formula; space group; case; theory; remark; result
MgPd2Sb; Fm-3m; (110) surface, 6.8 Å film; r2SCAN; -; work function 4.45 eV
SrPb2Ti3O9; Pm, #6; neutral Ti-site vacancy (site 2 of 3), 30-atom cell, from the pure elements; HSE06; doubtful: it includes the strain energy of another functional's geometry; formation energy 12.53 eV
CsKPdH2(110) surface; I4mm, #107; 6.0 Å film; PBEsol; -; calculated band gap 1.40 eV
V5Pt4Pd; P4/mmm, #123; -; PBEsol; -; formation energy -0.51 eV/atom
CsO3Br(11-20) surface; R3m, #160; 6.4 Å film; r2SCAN; -; ionization potential 6.75 eV
Ag3CuIn(100) surface; Pnma, #62; 13.9 Å film; PBEsol; -; work function 4.36 eV
W5Ag2; C2/m; (110) surface, 4.4 Å film; PBEsol; -; surface energy 2.85 J/m2
Mn3Al10; P63/mmc; Ga substituting for Al (13-fold site), 1 in 20; LDA; -; "density of states within about 0.4 eV of the Fermi level 0.600 states/eV per atom; spin polarisation near the Fermi level 8.60 %; net spin moment of the cell 3.519 μB; largest spin moment on one atom 0.775 μB"